Simulation summary

r2SCAN on HSE06 geometries run on HfZrO4 (HZO) (No. 7), defect pair of an aluminum-on-hafnium substitution and an aluminum-on-hafnium substitution, polar orthorhombic phase, Hf and Zr in alternate (001) planes, charge -1, spin 1/2, about C1 symmetry, nucleus: O with 1 Al at 2.03 Å, 1 Hf at 2.05 Å, 1 Zr at 2.18 Å and 1 O at 2.24 Å, 2.24 Å from the atom with the most spin (remark: this charge is never the stable one) finished: ¹⁷O quadrupole coupling constant = -2.91 MHz, net unpaired spin inside the atomic Voronoi polyhedron = 0.252 electrons